Simulation summary

formula  space group  case  functional  remark  ionisation energy [eV]
CaMg2N2  P-3m1  (0001) face  r2SCAN+rVV10  -  3.29
Ca3TeSeS  Imm2  (010) face  r2SCAN+rVV10  -  4.51
LiWO2  P-1  (20-1) face  r2SCAN meta-GGA  -  3.86
NaHf2N3  Fddd  (010) surface  r2SCAN meta-GGA  -  3.86
LiBeGaAs2  P-4m2  (112) face  r2SCAN meta-GGA  -  4.54
NaNd3SiS7  P63  (10-10) surface  r2SCAN meta-GGA  4f levels left out  4.17
GaNb3O9  Pmc21  (210) face  r2SCAN meta-GGA  -  7.40
CuMg2O3  P4/nmm  (001) face  r2SCAN+U+rVV10  -  5.77
LiMg6InTe8  Imm2  (010) face  r2SCAN+rVV10  -  5.72
Tl2Zn3Mo6O16  R-3m  (0001) face  r2SCAN meta-GGA  -  4.83
BiGa(BO3)2  R-3  (10-14) face  r2SCAN meta-GGA  -  6.78
NdYGaAlO6  P-1  (1-12) face  r2SCAN meta-GGA  4f levels left out  6.63
SrZrN2  R-3m  (10-14) surface  r2SCAN meta-GGA  -  2.98
RbAlO2  Fd-3m  (111) face  r2SCAN meta-GGA  -  3.17
IrOsSbTeSeS  Pc  (010) face  r2SCAN meta-GGA  -  5.21
Mg29In2Te32  P-42m  (001) surface  r2SCAN+rVV10  -  4.28